DFT results

At the r2SCAN level, orthorhombic Mn-Rh compound Mn$_5$Rh (Amm2) shows a principal component of the electric field gradient at the rhodium site of 3.76 ×10²¹ V/m² and an asymmetry parameter η of the Rh EFG tensor of 0.53.
According to r2SCAN, orthorhombic K$_4$P$_2$Se$_6$·4H$_2$O (Cmce) has a principal component of the electric field gradient at the phosphorus site of 0.30 ×10²¹ V/m², an asymmetry parameter η of the P EFG tensor of 0.27, a principal component of the electric field gradient at the oxygen site of -14.1 ×10²¹ V/m², an asymmetry parameter η of the O EFG tensor of 0.81, an absolute value of the nuclear quadrupole coupling constant of oxygen of 8.75 MHz and a highest zero-field quadrupole resonance frequency of the O nuclei of 2.39 MHz.
At the r²SCAN+U+rVV10 level, trigonal Ti$_3$SBr$_7$ (P3m1) shows a principal component of the electric field gradient at the titanium site of 8.66 ×10²¹ V/m², an asymmetry parameter η of the Ti EFG tensor of 0.18, an absolute value of the nuclear quadrupole coupling constant of titanium of 51.7 MHz, a highest zero-field quadrupole resonance frequency of the Ti nuclei of 11.0 MHz, a principal component of the electric field gradient at the sulfur site of 1.06 ×10²¹ V/m² and an asymmetry parameter η of the S EFG tensor of 0.00.
At the r²SCAN+rVV10 level, orthorhombic GaNH$_3$F$_3$ (Aem2) shows a principal component of the electric field gradient at the gallium site of -10.2 ×10²¹ V/m², an asymmetry parameter η of the Ga EFG tensor of 0.02, an absolute value of the nuclear quadrupole coupling constant of gallium of 42.0 MHz, a highest zero-field quadrupole resonance frequency of the Ga nuclei of 21.0 MHz, a principal component of the electric field gradient at the nitrogen site of -3.38 ×10²¹ V/m² and an asymmetry parameter η of the N EFG tensor of 0.04.
According to r²SCAN+rVV10, CH5N7O3 (C2/c) has a principal component of the electric field gradient at the carbon site of 1.29 ×10²¹ V/m² and an asymmetry parameter η of the C EFG tensor of 0.73.
At the r²SCAN+U level, monoclinic barium iron molybdenum oxide BaFeMo$_2$O$_8$ (C2/m) shows a principal component of the electric field gradient at the molybdenum site of 5.70 ×10²¹ V/m², an asymmetry parameter η of the Mo EFG tensor of 0.00, an absolute value of the nuclear quadrupole coupling constant of molybdenum of 3.03 MHz and a highest zero-field quadrupole resonance frequency of the Mo nuclei of 0.909 MHz.
According to r²SCAN+rVV10, triclinic C$_{23}$H$_{13}$Cl$_2$NO (P-1) has a principal component of the electric field gradient at the oxygen site of 13.5 ×10²¹ V/m², an asymmetry parameter η of the O EFG tensor of 0.37, an absolute value of the nuclear quadrupole coupling constant of oxygen of 8.35 MHz, a highest zero-field quadrupole resonance frequency of the O nuclei of 2.44 MHz, a principal component of the electric field gradient at the nitrogen site of -7.75 ×10²¹ V/m² and an asymmetry parameter η of the N EFG tensor of 0.04.
At the r2SCAN level, tetragonal palladium aluminum phosphide Pd$_5$AlP (P4/mmm) shows a principal component of the electric field gradient at the aluminum site of -0.16 ×10²¹ V/m², an asymmetry parameter η of the Al EFG tensor of 0.00, an absolute value of the nuclear quadrupole coupling constant of aluminum of 0.573 MHz, a highest zero-field quadrupole resonance frequency of the Al nuclei of 0.172 MHz, a principal component of the electric field gradient at the phosphorus site of 0.22 ×10²¹ V/m² and an asymmetry parameter η of the P EFG tensor of 0.00.
According to r2SCAN, cubic Y-Mg-Co compound Y$_6$Mg$_{23}$Co (Fm-3m) has a principal component of the electric field gradient at the yttrium site of -0.71 ×10²¹ V/m², an asymmetry parameter η of the Y EFG tensor of 0.00 and a principal component of the electric field gradient at the cobalt site of 0.00 ×10²¹ V/m².
According to r2SCAN, tetragonal Sc-Pd-Zn compound Sc$_3$Pd$_{12}$Zn (P4/mmm) has a principal component of the electric field gradient at the zinc site of 0.01 ×10²¹ V/m².
At the r²SCAN+rVV10 level, KPbLaBr6 (P-31c) shows a principal component of the electric field gradient at the lanthanum site of 1.64 ×10²¹ V/m², an asymmetry parameter η of the La EFG tensor of 0.00, an absolute value of the nuclear quadrupole coupling constant of lanthanum of 8.15 MHz, a highest zero-field quadrupole resonance frequency of the La nuclei of 1.75 MHz, a principal component of the electric field gradient at the bromine site of -9.62 ×10²¹ V/m² and an asymmetry parameter η of the Br EFG tensor of 0.80.
According to r²SCAN+rVV10, monoclinic potassium lithium tin selenide KLiSnSe$_2$ (C2/m) has a principal component of the electric field gradient at the potassium site of -2.24 ×10²¹ V/m², an asymmetry parameter η of the K EFG tensor of 0.29, an absolute value of the nuclear quadrupole coupling constant of potassium of 3.26 MHz, a highest zero-field quadrupole resonance frequency of the K nuclei of 1.65 MHz, a principal component of the electric field gradient at the lithium site of 0.048 ×10²¹ V/m² and an asymmetry parameter η of the Li EFG tensor of 0.61.
According to r2SCAN, Hf3Ti2Rh3 (Immm) has a principal component of the electric field gradient at the titanium site of -2.16 ×10²¹ V/m², an asymmetry parameter η of the Ti EFG tensor of 0.16, an absolute value of the nuclear quadrupole coupling constant of titanium of 12.9 MHz and a highest zero-field quadrupole resonance frequency of the Ti nuclei of 2.76 MHz.
At the r2SCAN level, orthorhombic iron nickel boride FeNiB$_2$ (Amm2) shows a principal component of the electric field gradient at the iron site of -5.14 ×10²¹ V/m², an asymmetry parameter η of the Fe EFG tensor of 0.06, a principal component of the electric field gradient at the nickel site of 2.21 ×10²¹ V/m², an asymmetry parameter η of the Ni EFG tensor of 0.03, an absolute value of the nuclear quadrupole coupling constant of nickel of 8.66 MHz and a highest zero-field quadrupole resonance frequency of the Ni nuclei of 4.33 MHz.
According to r2SCAN, Ba2Pd6PtSi (C2/m) has a principal component of the electric field gradient at the barium site of 2.51 ×10²¹ V/m², an asymmetry parameter η of the Ba EFG tensor of 0.02, an absolute value of the nuclear quadrupole coupling constant of barium of 14.3 MHz, a highest zero-field quadrupole resonance frequency of the Ba nuclei of 7.16 MHz, a principal component of the electric field gradient at the silicon site of -4.98 ×10²¹ V/m² and an asymmetry parameter η of the Si EFG tensor of 0.15.
According to r2SCAN, trigonal Rb$_3$KSe$_2$O$_6$ (P-3m1) has a principal component of the electric field gradient at the potassium site of -0.54 ×10²¹ V/m², an asymmetry parameter η of the K EFG tensor of 0.00, an absolute value of the nuclear quadrupole coupling constant of potassium of 0.783 MHz, a highest zero-field quadrupole resonance frequency of the K nuclei of 0.392 MHz, a principal component of the electric field gradient at the selenium site of -32.4 ×10²¹ V/m² and an asymmetry parameter η of the Se EFG tensor of 0.00.
According to r²SCAN+rVV10, monoclinic bismuth copper selenide BiCu$_2$Se$_3$ (Cc) has a principal component of the electric field gradient at the bismuth site of -13.5 ×10²¹ V/m², an asymmetry parameter η of the Bi EFG tensor of 0.49, an absolute value of the nuclear quadrupole coupling constant of bismuth of 138 MHz and a highest zero-field quadrupole resonance frequency of the Bi nuclei of 22.6 MHz.
According to r²SCAN+rVV10, PbFCl-type barium hydride bromide has a principal component of the electric field gradient at the barium site of 2.32 ×10²¹ V/m², an asymmetry parameter η of the Ba EFG tensor of 0.00, an absolute value of the nuclear quadrupole coupling constant of barium of 13.2 MHz, a highest zero-field quadrupole resonance frequency of the Ba nuclei of 6.62 MHz, a principal component of the electric field gradient at the hydrogen site of -0.026 ×10²¹ V/m² and an asymmetry parameter η of the H EFG tensor of 0.00.
According to r²SCAN+rVV10, rhombohedral potassium yttrium scandium telluride K$_4$Y$_3$ScTe$_8$ (R-3m) has a principal component of the electric field gradient at the yttrium site of 0.57 ×10²¹ V/m², an asymmetry parameter η of the Y EFG tensor of 0.09, a principal component of the electric field gradient at the scandium site of -0.178 ×10²¹ V/m², an asymmetry parameter η of the Sc EFG tensor of 0.00, an absolute value of the nuclear quadrupole coupling constant of scandium of 0.948 MHz and a highest zero-field quadrupole resonance frequency of the Sc nuclei of 0.203 MHz.
At the r²SCAN+rVV10 level, C9H9N3O6RbS2V (P-1) shows a principal component of the electric field gradient at the rubidium site of -3.29 ×10²¹ V/m², an asymmetry parameter η of the Rb EFG tensor of 0.98, an absolute value of the nuclear quadrupole coupling constant of rubidium of 10.6 MHz, a highest zero-field quadrupole resonance frequency of the Rb nuclei of 6.11 MHz, a principal component of the electric field gradient at the vanadium site of -6.82 ×10²¹ V/m² and an asymmetry parameter η of the V EFG tensor of 0.52.
According to r2SCAN, tetragonal iron iridium aluminum silicide Fe$_4$Ir$_2$AlSi (P-4m2) has a principal component of the electric field gradient at the aluminum site of -0.10 ×10²¹ V/m², an asymmetry parameter η of the Al EFG tensor of 0.00, an absolute value of the nuclear quadrupole coupling constant of aluminum of 0.355 MHz, a highest zero-field quadrupole resonance frequency of the Al nuclei of 0.107 MHz, a principal component of the electric field gradient at the silicon site of 0.08 ×10²¹ V/m² and an asymmetry parameter η of the Si EFG tensor of 0.00.
According to r2SCAN, trigonal lanthanum scandium nickel phosphide LaScNi$_2$P$_2$ (P-3m1) has a principal component of the electric field gradient at the phosphorus site of -0.54 ×10²¹ V/m² and an asymmetry parameter η of the P EFG tensor of 0.00.
At the r²SCAN+rVV10 level, orthorhombic PbO (lead(II) oxide) (Aem2) shows a principal component of the electric field gradient at the lead site of -45.1 ×10²¹ V/m², an asymmetry parameter η of the Pb EFG tensor of 0.18, a principal component of the electric field gradient at the oxygen site of 2.15 ×10²¹ V/m², an asymmetry parameter η of the O EFG tensor of 0.16, an absolute value of the nuclear quadrupole coupling constant of oxygen of 1.33 MHz and a highest zero-field quadrupole resonance frequency of the O nuclei of 0.398 MHz.
At the r2SCAN level, orthorhombic Ba-Ag-Al compound BaAgAl$_2$ (Cmcm) shows a principal component of the electric field gradient at the aluminum site of 1.57 ×10²¹ V/m², an asymmetry parameter η of the Al EFG tensor of 0.41, an absolute value of the nuclear quadrupole coupling constant of aluminum of 5.56 MHz and a highest zero-field quadrupole resonance frequency of the Al nuclei of 1.62 MHz.
At the r2SCAN level, tetragonal Co-Ru-Ga compound CoRuGa$_2$ (P4/mmm) shows a principal component of the electric field gradient at the cobalt site of -2.13 ×10²¹ V/m², an asymmetry parameter η of the Co EFG tensor of 0.64, an absolute value of the nuclear quadrupole coupling constant of cobalt of 21.6 MHz, a highest zero-field quadrupole resonance frequency of the Co nuclei of 4.44 MHz, a principal component of the electric field gradient at the ruthenium site of -1.79 ×10²¹ V/m² and an asymmetry parameter η of the Ru EFG tensor of 0.63.
According to r2SCAN, tetragonal Sc-Ti-In compound Sc$_4$TiIn$_3$ (I4/mmm) has a principal component of the electric field gradient at the scandium site of -0.81 ×10²¹ V/m², an asymmetry parameter η of the Sc EFG tensor of 0.76, an absolute value of the nuclear quadrupole coupling constant of scandium of 4.31 MHz, a highest zero-field quadrupole resonance frequency of the Sc nuclei of 0.868 MHz, a principal component of the electric field gradient at the titanium site of -0.54 ×10²¹ V/m² and an asymmetry parameter η of the Ti EFG tensor of 0.00.
At the r2SCAN level, ThCr2Si2-type Pd$_2$BaAs$_2$ shows a principal component of the electric field gradient at the barium site of -1.67 ×10²¹ V/m², an asymmetry parameter η of the Ba EFG tensor of 0.00, an absolute value of the nuclear quadrupole coupling constant of barium of 9.56 MHz, a highest zero-field quadrupole resonance frequency of the Ba nuclei of 4.78 MHz, a principal component of the electric field gradient at the arsenic site of 15.9 ×10²¹ V/m² and an asymmetry parameter η of the As EFG tensor of 0.00.
At the r2SCAN level, orthorhombic Tm-Ni-Al compound Tm$_2$Ni$_2$Al (Immm) shows a principal component of the electric field gradient at the nickel site of 4.91 ×10²¹ V/m², an asymmetry parameter η of the Ni EFG tensor of 0.05, an absolute value of the nuclear quadrupole coupling constant of nickel of 19.2 MHz, a highest zero-field quadrupole resonance frequency of the Ni nuclei of 9.62 MHz, a principal component of the electric field gradient at the aluminum site of 2.21 ×10²¹ V/m² and an asymmetry parameter η of the Al EFG tensor of 0.59.
At the r2SCAN level, tetragonal thorium cobalt silicide ThCo$_2$Si$_2$ (I4/mmm) shows a principal component of the electric field gradient at the thorium site of -13.1 ×10²¹ V/m², an asymmetry parameter η of the Th EFG tensor of 0.00, an absolute value of the nuclear quadrupole coupling constant of thorium of 984 MHz, a highest zero-field quadrupole resonance frequency of the Th nuclei of 295 MHz, a principal component of the electric field gradient at the cobalt site of -2.91 ×10²¹ V/m² and an asymmetry parameter η of the Co EFG tensor of 0.00.
According to r²SCAN+rVV10, trigonal rubidium thallium zirconium bromide RbTlZrBr$_6$ (P-31c) has a principal component of the electric field gradient at the rubidium site of 1.77 ×10²¹ V/m², an asymmetry parameter η of the Rb EFG tensor of 0.00, an absolute value of the nuclear quadrupole coupling constant of rubidium of 5.70 MHz, a highest zero-field quadrupole resonance frequency of the Rb nuclei of 2.85 MHz, a principal component of the electric field gradient at the thallium site of 5.71 ×10²¹ V/m² and an asymmetry parameter η of the Tl EFG tensor of 0.00.
At the r2SCAN level, monoclinic ReLi$_2$NaRb$_2$O$_6$ (C2/m) shows a principal component of the electric field gradient at the rubidium site of 6.57 ×10²¹ V/m², an asymmetry parameter η of the Rb EFG tensor of 0.68, an absolute value of the nuclear quadrupole coupling constant of rubidium of 21.2 MHz, a highest zero-field quadrupole resonance frequency of the Rb nuclei of 11.4 MHz, a principal component of the electric field gradient at the sodium site of -1.81 ×10²¹ V/m² and an asymmetry parameter η of the Na EFG tensor of 0.71.
According to r²SCAN+U, monoclinic CrCaP$_4$O$_{12}$ (C2/c) has a principal component of the electric field gradient at the calcium site of 1.26 ×10²¹ V/m², an asymmetry parameter η of the Ca EFG tensor of 0.29, an absolute value of the nuclear quadrupole coupling constant of calcium of 1.24 MHz, a highest zero-field quadrupole resonance frequency of the Ca nuclei of 0.263 MHz, a principal component of the electric field gradient at the chromium site of -6.28 ×10²¹ V/m² and an asymmetry parameter η of the Cr EFG tensor of 0.07.